1. a-InGaZnO₄ (cooling rate 3 K/ps), Zn atom (bonded to 4 O; to 5 O without the defect; 2.32 Å from the defect) at an O vacancy (charge +2; the missing O was bonded to 1 In, 1 Ga and 2 Zn; nearest metals Zn at 2.1 Å, Zn at 2.3 Å, In at 2.5 Å, Zn at 3.0 Å and Ga at 3.1 Å): DFT (r2SCAN) (remark: such values missed their lab check; a learned potential made the glass; includes a lasting rearrangement of the glass) quadrupole coupling C_Q of ⁶⁷Zn -20.6 MHz, field-gradient asymmetry η 0.78
2. Si (Fd-3m) doped with 1.56 at.% substitutional In (7.7×10²⁰ cm⁻³), periodic dopants in the neutral charge state, lattice vectors of the r2SCAN-relaxed undoped host, spin-orbit effects omitted: DFT (r2SCAN) (remark: not checked against measurements) shift on doping of the lowest level into which the valence band edge splits -0.649 eV, spectral weight of the lowest level into which the valence band edge splits 15 %, shift on doping of the second-lowest level into which the valence band edge splits 0.198 eV, spectral weight of the second-lowest level into which the valence band edge splits 83 %
3. BN (F-43m), As on B's site, charge +1, 1 unpaired electron, no free-carrier scattering: r2SCAN + T-matrix and Boltzmann transport (remark: this method missed its lab check on dopants that give free carriers; the defect's scattering is probably a little low; leaves out scattering by the defect's spin or reorientation) lattice thermal conductivity at 300 K (1e17 defects/cm³) 810 W/(m K), lattice thermal conductivity at 300 K (1e18 defects/cm³) 777 W/(m K), lattice thermal conductivity at 300 K (1e19 defects/cm³) 621 W/(m K), lattice thermal conductivity at 300 K (1e20 defects/cm³) 303 W/(m K), lattice thermal conductivity at 300 K (1e21 defects/cm³) 93.6 W/(m K)
4. single Au atom on freestanding monolayer 1H-TaS₂ with an O_S substitutional defect in the upper face, adsorbed from above: rev-vdW-DF2 Bader charge of Au 0.21 e, Hirshfeld moment of Au 0.00 μB, net spin moment 0 μB, shortest Au-S distance 2.40 Å, shortest Au-Ta distance 3.01 Å
5. C (Fd3̄m), stretched along [100], otherwise unconstrained: DFT (r2SCAN) true tensile stress (at 30% tensile strain) 205.6 GPa, true tensile stress (at 32.5% tensile strain) 210.2 GPa, true tensile stress (at 35% tensile strain) 213.0 GPa, true tensile stress (at 37.5% tensile strain) 214.0 GPa, true tensile stress (at 40% tensile strain) 211.9 GPa, true tensile stress (at 42.5% tensile strain) 208.2 GPa
6. a free-standing (101) film of 8 cation layers cut from polar orthorhombic (Pca21) HfO2, polar axis c, with 2 H2O taken up on each face and 1 × (H⁺ taken off on the positive face and H⁺ added on the negative face) per 36 Å² cell: r2SCAN+rVV10 (remark: not checked against measurements) spacing between cation layers 7 and 8 (counted from the polarization's positive face) 1.767 Å
7. CH₃NC(CH₃)NCH* + O* -> CH₃NC(CH₃)NC* + OH* on Ni (111): optB88-vdW//rev-vdW-DF2 (remark: not checked against measurements) reaction energy (each species adsorbed separately) -0.19 eV
8. the gas-phase ion-pair formation e⁻ + SiMe(NHMe) → Si(NHMe)⁺ + CH3⁻ + e⁻: CCSD(T)//ωB97X-D3(BJ) (remark: not checked against measurements) thermochemical threshold energy at 0 K 9.67 eV
9. NiSi (Pnma), (111) face, outer planes as cut: Ni/Si/Ni/Si at depths of 0.0/0.7/1.0/1.1 Å, axes: 5.2 × 3.4 × 5.6 Å: rev-vdW-DF2 (remark: not checked against measurements) work function 4.90 eV [measured: NiSi (Pnma): work function 4.84 eV]
10. stepped 4H-SiC(0001̄) surface with bilayer steps, H-terminated except at the reaction site, reaction Si2H6(g) → SiH3* + SiH3* (dissociative adsorption; SiH3 goes to the C atom and SiH3 to the Si atom) at an atom of a step's edge and a top atom bonded to it (bare Si and bare C), cell cross-section 2.62 nm² parallel to the surface: ωB97M-V//r2SCAN+rVV10 (remark: r2SCAN+rVV10 missed its lab check on barriers) activation barrier (from the adsorbed state) 0.02 eV, transition-state energy (relative to the separated reactants) -0.63 eV, overall barrier (largest rise from any state to a later one) 0.02 eV
11. h-BN-like AlN constrained to flat layers with 8.33% cation-site B forming continuous columns along [0001], fully relaxed Al₄₄B₄N₄₈ supercell: DFT (r2SCAN) (remark: not checked against measurements) energy relative to the wurtzite phase 328.3 meV per formula unit
12. the aqueous reaction CH3C(O)OOH + Si(OH)2(SiH3)2 → CH3COOH + Si(OH)2(SiH3)(OSiH3), undissociated molecules at 1 mol/L in pure water, no explicit solvent: r2SCAN-D4/SMD//B3LYP-D4 (remark: checked against only a few measurements) Gibbs energy of reaction at 25 °C -528.8 kJ/mol
13. gas-phase dissociation SiHMeCl2 → SiHMeCl + Cl: r2SCAN-D4//ωB97X-D3(BJ) (remark: not checked against measurements) bond dissociation energy at 0 K 4.73 eV
14. gas-phase dissociative electron attachment e⁻ + AlCl2(NMe2) → AlCl2⁻ + NMe2: r2SCAN-D4//ωB97X-D3(BJ) (remark: not checked against measurements) thermochemical threshold energy at 0 K 1.60 eV
15. wurtzite ZnO containing 25 at.% beryllium relative to total cations, (0001) film, equibiaxial strain -1%, one SQS realization (Zn₃₆Be₁₂O₄₈), single polarization domain: r2SCAN+rVV10 (remark: not checked against measurements) piezoelectric constant e33 0.90 C/m², piezoelectric constant e31 -0.69 C/m², piezoelectric constant e15 -0.50 C/m², piezoelectric constant e31,f of a clamped film -1.10 C/m²
16. In-Ga-Zn oxide (amorphous, 2:2:1 metal atomic ratio), O atom (bonded to 1 In and 2 Ga; 3.84 Å from the defect) at interstitial H (charge -1; as H on metal; nearest metals In at 1.7 Å, Ga at 2.5 Å, Ga at 2.6 Å, Zn at 3.2 Å and Ga at 3.3 Å): LAK on r2SCAN geometries (remark: such values missed their lab check; a learned potential made the glass; usually not the lowest form at this charge; includes a lasting rearrangement of the glass) quadrupole coupling C_Q of ¹⁷O 5.00 MHz
17. boron-doped tetragonal HfO₂ (space group P42/nmc) with B on 12.5% of its cation sites and compensating vacancies on 3.12% of its O sites, cell and ions relaxed to zero stress, single Hf₂₈B₄O₆₂ SQS cell: r2SCAN+rVV10 (remark: not checked against measurements; the tetragonal cell is distorted, and is tetragonal only on average) shortest edge of the pseudocubic cell 4.945 Å, middle edge of the pseudocubic cell 4.982 Å, longest edge of the pseudocubic cell 5.235 Å
18. AlMe2Cl adsorbed on fluorinated hexagonal La2O3(0001), with 15.0 F per nm², coverage 0.83 per nm², intact: HSE06-D3//r2SCAN+rVV10 (remark: not checked against measurements; one of several forms of this termination; counts from the monomer, though the vapour can be largely dimers; the surface is metastable, as it has a lower form) adsorption energy (negative if bound) -1.84 eV
19. GaN, (Va_N–Hᵢ) defect complex, net magnetization 1 μB (q = +1), 0 μB (q = 0): DD-r2SCAN (remark: one charge is never the lowest (negative U); such values missed their lab check) vertical emission energy if radiative (electron capture at charge +1) 0.23 eV, vertical photoionization energy (electron release from charge 0) 2.44 eV, vertical emission energy if radiative (hole capture at charge 0) 1.25 eV, vertical photoionization energy (hole release from charge +1) 3.46 eV
20. the gas-phase ion-pair formation e⁻ + V(NEtMe)2 → V(NEtMe)⁻ + NEtMe⁺ (rearranged) + e⁻: PBE0-D3(BJ)//ωB97X-D3(BJ) (remark: not checked against measurements) thermochemical threshold energy at 0 K 7.92 eV
21. gas-phase dissociative electron attachment e⁻ + SnH2(iPr) → SnH(iPr)⁻ + H: PBE0-D3(BJ)//ωB97X-D3(BJ) (remark: not checked against measurements) thermochemical threshold energy at 0 K 0.93 eV
22. amorphous Al2O3 with 7.2 OH per nm², reaction Ru(C6H6)(chd) → Ru(C6H6)* + chd (with further changes of bonds; Ru(C6H6)(chd) = (benzene)(1,3-cyclohexadiene)ruthenium), 1.11 nm² cell: optB88-vdW//r2SCAN+rVV10 (remark: r2SCAN+rVV10 missed its lab check on barriers; a lower path may exist; crowded by its periodic images; one patch of a glass that a learned potential made; other bonds change too; the slab has a lower form) transition-state energy (relative to the separated reactants) 0.88 eV
23. clean copper (100) surface, ordered monolayer of the thiol C6H6S (R-SH → RS* + ½ H2, R = phenyl): BEEF-vdW on rev-vdW-DF2 geometries (remark: this kind of calculation missed its lab check; without the metal adatoms that real thiolates bind) packing density with the lowest energy per molecule (out of 3.94, 4.51 and 5.26) 3.94 molecules/nm²
24. the transition state in the aqueous oxidation of the Ge-Sn bond of GeH2(OH)-SnH3 (a cluster model of GeSn) by HO2⁻, 3 further explicit waters, etchant at 1 mol/L, one-step oxidation; at this point: Ge-O forms, Sn-O forms, Ge-Sn breaks, O-O breaks and H transfer: ωB97M-V/SMD//B3LYP-D4 Ge-Sn Wiberg bond order (bond to the leaving group) 0.62, intrinsic atomic orbital charge on the central Ge 0.85 e, intrinsic atomic orbital charge on the leaving Sn 0.34 e, Ge-O Wiberg bond order (forming bond) 0.58
25. GaP (P6₃mc), (112̄0) PSF, fault vector 1/2[11̄01]: DFT (r2SCAN) (remark: not checked against measurements) fault energy 546 mJ/m²
26. layered Ruddlesden-Popper perovskite Ca₂ZrO₄, stress-free, space group Pbca: DFT (PBEsol) (remark: not checked against measurements) lowest zone-center optical phonon (28-atom cell, no LO-TO splitting) 80 cm-1, highest zone-center optical phonon (28-atom cell, no LO-TO splitting) 722 cm-1
27. TiO₂ with an amorphous structure, reaction Ti-O + HF → Ti-F + H-O of one molecule with one Ti-O bond, local geometry of one bond selected for a low transition state: length 1.88 Å, Ti–O–Ti angles involving it 94° and 131°, 6 O nearest neighbours at the attacked Ti, 3 Ti at the leaving O: transition-state theory on r2SCAN+rVV10 (remark: not checked against measurements; a learned potential made the glass; the attacked bond doesn't fully break; a higher saddle may lie on the way; no tunnelling or back reaction) log10 of the prefactor in s⁻¹ (including the zero-point term, 25 °C) 13.3, log10 of the prefactor in s⁻¹ (including the zero-point term, 400 °C) 12.7, log10 of the prefactor in s⁻¹ (including the zero-point term, 900 °C) 12.4
28. bixbyite In₂O₃ (Ia3̄), (C_O–Ge_In) defect complex, charge +3, on the In site with 6 O at 2.13 to 2.23 Å, atom: O with 1 C at 1.30 Å and 1 In at 2.19 Å, 1.3 Å from the defect: HSE06 ΔSCF on r2SCAN geometries (remark: such values missed their lab check) core-level O 1s binding-energy shift (relative to the perfect crystal) 3.94 eV
29. bare Mo(110) surface, surface Mo atom (bonded to H and 10 Mo, and to 2 C and Ru of the adsorbate; 0.3 Å above the adsorbate-free surface's top heavy atom) beside intact adsorbed RuCpEt(CO)2, adsorbed at an areal density of 0.89/nm²: RPBE ΔSCF on r2SCAN+rVV10 geometries (remark: its lab check passed, but had no case like this) core-level Mo 3d5/2 binding energy (from the Fermi level, calibrated to one measured line) 228.10 eV, core-level Mo 3d5/2 binding-energy shift (relative to the substrate's own line) 0.20 eV
30. gaseous Cu(CO), name: carbonylcopper: ωB97X-D3(BJ) Cu-C distance 1.976 Å
31. indium gallium oxide (amorphous, 1 In per 2 Ga), O atom (neighbours Ga at 1.97 Å (which has 4 O), Ga at 2.02 Å (5 O), In at 2.17 Å (6 O), Ga at 2.24 Å (4 O); 2.66 Å from the defect) at an O vacancy (charge +1; the missing O was bonded to 3 Ga; nearest metals Ga at 1.6 Å, Ga at 1.9 Å, Ga at 2.2 Å, In at 3.2 Å and Ga at 3.7 Å): HSE06 on r2SCAN geometries (remark: not checked against measurements; a learned potential made the glass; this form is never the stable one in HSE06) isotropic ¹⁷O hyperfine coupling -116 MHz, principal ¹⁷O hyperfine value (smallest in size) -96.0 MHz, principal ¹⁷O hyperfine value (middle in size) -96.0 MHz, principal ¹⁷O hyperfine value (largest in size) -156 MHz
32. amorphous In-Ga-Zn oxide (In:Ga:Zn = 1:1:4), Zn atom (with a share of the trapped electrons; neighbours O at 1.92 and 1.99 Å; nearest metal In at 2.63 Å; 1.77 Å from the defect) at an O vacancy holding one H (charge -1; as H on metal; the missing O was bonded to 1 In and 3 Zn; nearest metals Zn at 1.6 Å, Zn at 1.8 Å, In at 2.0 Å, Zn at 2.1 Å and Zn at 3.5 Å): DFT (r2SCAN) (remark: not checked against measurements; a learned potential made the glass; it may ionize in a larger cell; metals trap two of the electrons, and in HSE06 such forms are almost never as stable as charge +1; without the cell's charged background, about 0.2 eV higher per unit of positive charge; with the core hole its sign may differ) initial-state Zn 1s binding-energy shift (relative to its element's mean in the defect-free film) 1.03 eV, initial-state Zn 1s binding-energy shift (relative to the same atom without the defect) 1.24 eV